Calculated properties

compound; system; theory; remark; result
clean (110) facet of W; "reaction AlCl3 → AlCl2* + Cl* at a full inhibitor layer of butanethiol (bound by BuSH → C4H9S* + ½ H2; 6.1 per nm²), less one molecule per cell,, 1.48 nm² slab cell, gas phase at 10 Pa"; transition-state theory on optB88-vdW//r²SCAN+rVV10; "not checked against measurements; from a constrained structure, not a true saddle; the inhibitors move aside, over an unknown barrier; the rate leaves out the wait in a deeper state, so may be far too fast; the reference layer relaxed to a lower form; the top may be a constrained point on the way into the layer; with estimated vibrations"; common logarithm of the forward reaction rate coefficient (per second, from the adsorbed state) at 250 °C 3.8
Co native oxide surface model: wurtzite CoO(0001), 5.7 OH/nm², all bridging; reaction O-H* + Hf(NO3)4 → O-Hf(NO3)3* + HNO3, 1.40 nm² slab cell, gas phase at 10 Pa; transition-state theory on HSE06-D3(BJ)//r²SCAN+rVV10; "r2SCAN+rVV10 missed its lab check on sticking probabilities; a lower path may exist; includes a rearrangement of the surface; the adsorbed molecule has a nearly broken bond; with estimated vibrations"; common logarithm of the forward reaction rate coefficient (per second, from the adsorbed state) at 250 °C -2.7
a-Al2O3 with an OH site density of 7.2 sites/nm²; "reaction O-H* + WF6 → O-WF5* + HF at a full inhibitor layer of (dimethylamino)trimethylsilane (bound by SiMe3(NMe2) + H* → SiC3H9* + C2H7N; 2.7 per nm²), 1.11 nm² slab cell, gas phase at 10 Pa"; transition-state theory on HSE06-D3(BJ)//r²SCAN+rVV10; "not checked against measurements; one patch of a glass that a learned potential made; the slab has a lower form; with estimated vibrations"; common logarithm of the forward reaction rate coefficient (per second, from the adsorbed state) at 400 °C -0.8
a-InGaZnO4 with an OH site density of 6.9 sites/nm²; "reaction HfCl4 → HfCl3* + Cl* at a full inhibitor layer of butanethiol (bound by BuSH + OH* → C4H9S* + H2O; 5.2 per nm²), 1.16 nm² slab cell, gas phase at 10 Pa"; transition-state theory on r²SCAN+rVV10; "not checked against measurements; a surface atom is drawn up, over an unknown barrier; from a constrained structure, not a true saddle; one patch of a glass that a learned potential made; the slab has a lower form; the top may be a constrained point on the way into the layer; with estimated vibrations"; common logarithm of the forward reaction rate coefficient (per second, from the adsorbed state) at 250 °C 4.1
a-Si3N4 surface at coverages of 4.3 nm⁻² for F and 4.3 nm⁻² for NH; "reaction Ru(dmbd)(CO)3 → RuC9H10O3* (in which the surface's Si-N bond parts; Ru(dmbd)(CO)3 = tricarbonyl(2,3-dimethylbutadiene)ruthenium), 1.16 nm² slab cell, gas phase at 10 Pa"; transition-state theory on optB88-vdW//r²SCAN+rVV10; "r2SCAN+rVV10 missed its lab check on sticking probabilities; its edge-sharing tetrahedra may be unusually reactive; one patch of a glass that a learned potential made; the slab has a lower form; with estimated vibrations"; common logarithm of the forward reaction rate coefficient (per second, from the adsorbed state) at 250 °C -8.1
Si(100)-(2×1):H with one H per dimer atom; reaction SnCl4 → SnCl3* + Cl*, 1.18 nm² slab cell, gas phase at 10 Pa; transition-state theory on optB88-vdW//r²SCAN+rVV10; "r2SCAN+rVV10 missed its lab check on sticking probabilities; an approximate top, which may be no true saddle; with estimated vibrations"; common logarithm of the forward reaction rate coefficient (per second, from the adsorbed state) at 250 °C 2.0
amorphous HfO2 surface with 6.7 F atoms per nm²; reaction Hf(MeCp)2Me(OMe) → Hf(MeCp)2(OMe)* + Me* (Hf(MeCp)2Me(OMe) = methoxo(methyl)bis(methylcyclopentadienyl)hafnium), 1.19 nm² slab cell, gas phase at 10 Pa; transition-state theory on rev-vdW-DF2//r²SCAN+rVV10; "this method missed its lab check on sticking probabilities; a lower path may exist; crowded by its periodic images; one patch of a glass that a learned potential made; the slab has a lower form"; common logarithm of the forward reaction rate coefficient (per second, from the adsorbed state) at 250 °C 5.1
clean (0001) facet of Ru; "reaction RuO4 → RuO3* + O* at a full inhibitor layer of 1-hexyne (bound by BuCCH → C6H9* + ½ H2; 6.3 per nm²), less one molecule per cell,, 1.57 nm² slab cell, gas phase at 10 Pa"; transition-state theory on rev-vdW-DF2//r²SCAN+rVV10; "not checked against measurements; a structure isn't fully relaxed; from a constrained structure, not a true saddle; the adsorbed precursor is ionized, so this holds only at about one per cell; the inhibitors move aside, over an unknown barrier; the top may be a constrained point on the way into the layer; with estimated vibrations"; common logarithm of the forward reaction rate coefficient (per second, from the adsorbed state) at 250 °C 7.4
clean TiN(100); "reaction TiCl4 → TiCl4* (between the inhibitors) at a full inhibitor layer of acetylacetone (enol) (bound by Hacac → C5H7O2* + ½ H2; 3.4 per nm²), less one molecule per cell,, 1.78 nm² slab cell, gas phase at 10 Pa"; transition-state theory on rev-vdW-DF2//r²SCAN+rVV10; "not checked against measurements; from a constrained structure, not a true saddle; the adsorbed precursor is ionized, so this holds only at about one per cell; the top may be a constrained point on the way into the layer; with estimated vibrations"; common logarithm of the forward reaction rate coefficient (per second, from the adsorbed state) at 250 °C 8.9
clean (0001) facet of Co; reaction HfCp2Cl2 → Hf(C5H5)2Cl* + Cl* (HfCp2Cl2 = dichlorobis(cyclopentadienyl)hafnium), 0.84 nm² slab cell, gas phase at 10 Pa; transition-state theory on rev-vdW-DF2//r²SCAN+rVV10; "this method missed its lab check on sticking probabilities; a higher saddle may lie on the way; crowded by its periodic images; the adsorbed molecule has a nearly broken bond"; common logarithm of the forward reaction rate coefficient (per second, from the adsorbed state) at 250 °C 10.8
Si0.5Ge0.5(100) terminated with OH on the Si atom and H on the Ge atom of every dimer, on alternate sides of the row; "reaction Ge-H* + Ru(EtCp)2 → Ge-Ru(EtCp)* + EtCpH (Ru(EtCp)2 = bis(ethylcyclopentadienyl)ruthenium) at a full inhibitor layer of (dimethylamino)trimethylsilane (bound by SiMe3(NMe2) + H* → SiC3H9* + C2H7N; 3.3 per nm²), less one molecule per cell,, 1.22 nm² slab cell, gas phase at 10 Pa"; transition-state theory on optB88-vdW//r²SCAN+rVV10; "not checked against measurements; a higher saddle may lie on the way; from a constrained structure, not a true saddle; one random arrangement of the alloy; with estimated vibrations"; common logarithm of the forward reaction rate coefficient (per second, from the adsorbed state) at 250 °C -21.7
clean (111) facet of Cu; "reaction Hf(NMe2)4 → C8H23HfN4* + H* (by C-H scission; Hf(NMe2)4 = tetrakis(dimethylamido)hafnium) at a full inhibitor layer of octylphosphonic acid (bound by OctPO3H2 → PC8H18O3* + ½ H2; 5.4 per nm²), 1.48 nm² slab cell, gas phase at 10 Pa"; transition-state theory on optB88-vdW//r²SCAN+rVV10; "not checked against measurements; a structure isn't fully relaxed; a surface atom is drawn up, over an unknown barrier; from a constrained structure, not a true saddle; its electronic state is in doubt; the inhibitors move aside, over an unknown barrier; with estimated vibrations"; common logarithm of the forward reaction rate coefficient (per second, from the adsorbed state) at 250 °C -37.8
methylated amorphous SiO2 with 2.8 × 10¹⁴ Si-CH3/cm² and 1.4 × 10¹⁴ OH/cm² (SiOCH model); "reaction [C4H9O3P]H* + Ru(EtCp)(dmpd) → [C4H9O3P]Ru(EtCp)* + Hdmpd (Ru(EtCp)(dmpd) = (2,4-dimethylpentadienyl)(ethylcyclopentadienyl)ruthenium) at a full inhibitor layer of butylphosphonic acid (bound by BuPO3H2 + OH* → PC4H10O3* + H2O; 0.7 per nm²), 1.45 nm² slab cell, gas phase at 10 Pa"; transition-state theory on optB88-vdW//r²SCAN+rVV10; "not checked against measurements; from a constrained structure, not a true saddle; one patch of a glass that a learned potential made; the slab may have a lower form; the top may be a constrained point on the way into the layer; with estimated vibrations"; "common logarithm of the forward reaction rate coefficient (per second, from the adsorbed state) at 250 °C -1.7; common logarithm of the rate coefficient for the reverse process (per second) at 250 °C 3.8; log10 of the probability of reaction per gas-surface collision at 250 °C -10.9"
amorphous Si2N2O with 1.7 NH2, 3.4 OH and 3.4 NH per nm²; reaction N-H* + RuCp2 → N-Ru(C5H5)* + CpH (RuCp2 = bis(cyclopentadienyl)ruthenium), 1.18 nm² cell, gas at 10 Pa; transition-state theory on optB88-vdW//r²SCAN+rVV10; "r2SCAN+rVV10 missed its lab check on sticking probabilities; its edge-sharing tetrahedra may be unusually reactive; one patch of a glass that a learned potential made; the slab has a lower form; with estimated vibrations"; common logarithm of the forward reaction rate coefficient (per second, from the adsorbed state) at 250 °C -7.7
clean (110) facet of Mo; "reaction [C5H4N]* + MoO2Cl2 → Cl* + [C5H4N]MoO2Cl* at a full inhibitor layer of pyridine (bound by pyridine → C5H4N* + ½ H2; 4.6 per nm²), 1.54 nm² slab cell, gas phase at 10 Pa"; transition-state theory on rev-vdW-DF2//r²SCAN+rVV10; "not checked against measurements; from a constrained structure, not a true saddle; the adsorbed precursor is ionized, so this holds only at about one per cell; with estimated vibrations"; common logarithm of the forward reaction rate coefficient (per second, from the adsorbed state) at 400 °C 1.6
4H-SiC(0001) surface with each outermost Si atom capped by a single H; reaction Si-H* + Hf(NEtMe)4 → Si-NEtMe* + HfH(NEtMe)3 (Hf(NEtMe)4 = tetrakis(ethylmethylamido)hafnium), 1.56 nm² slab cell, gas phase at 10 Pa; transition-state theory on optB88-vdW//r²SCAN+rVV10; "r2SCAN+rVV10 missed its lab check on sticking probabilities; a lower path may exist; on the hexagonally stacked one of this polytype's two terraces; with estimated vibrations"; common logarithm of the forward reaction rate coefficient (per second, from the adsorbed state) at 250 °C -16.5
disordered RuO2 layer on Ru(0001), with 3.8 OH per nm² (a model of ruthenium's native oxide); "reaction AlMe2(OiPr) → C5H12AlO* + H* (by C-H scission; AlMe2(OiPr) = isopropoxodimethylaluminium), 1.57 nm² cell, gas at 10 Pa"; transition-state theory on optB88-vdW//r²SCAN+rVV10; "r2SCAN+rVV10 missed its lab check on sticking probabilities; a lower, reacted state exists; its electronic state is in doubt; one patch of a glass that a learned potential made; other bonds change too; the adsorbed molecule has a nearly broken bond; the reference surface relaxed to a lower form; with estimated vibrations"; common logarithm of the forward reaction rate coefficient (per second, from the adsorbed state) at 250 °C -6.5